pristine Ru(0001), reaction [C4H9Si]H* + Ru(EtCp)2 → [C4H9Si]Ru(EtCp)* + EtCpH (Ru(EtCp)2 = bis(ethylcyclopentadienyl)ruthenium) at a full inhibitor layer of butylsilane (bound by SiH3(nBu) → SiC4H10* + H2; 6.3 per nm²), 1.57 nm² surface unit cell, gas-phase pressure of 10 Pa
functional: transition-state theory on r2SCAN+rVV10
remark: not checked against measurements; from a constrained structure, not a true saddle; the reference layer relaxed to a lower form; with estimated vibrations
log10 of the forward prefactor in s⁻¹ at 250 °C, with the adsorbed state as the initial state: 12.8
log10 of the surface reaction rate constant relative to the adsorbed state, k in s⁻¹, T = 250 °C: -89.9

pristine Cu(111), reaction HfCl4 → HfCl3* + Cl* at a full inhibitor layer of thiophene (bound by thiophene → C4H3S* + ½ H2; 4.7 per nm²), less one molecule per cell,, 1.48 nm² surface unit cell, gas-phase pressure of 10 Pa
functional: transition-state theory on rev-vdW-DF2//r2SCAN+rVV10
remark: not checked against measurements; an unconfirmed saddle; the inhibitors move aside, over an unknown barrier; with estimated vibrations
activation energy of the reaction from the adsorbed state, from the local Arrhenius slope at 250 °C: 0.18 eV
log10 of the surface reaction rate constant relative to the adsorbed state, k in s⁻¹, T = 250 °C: 11.4
common logarithm of the rate coefficient for the reverse process (per second) at 250 °C: 11.9
log10 of forward reaction events per site per second at 250 °C, disregarding the reverse reaction: 1.0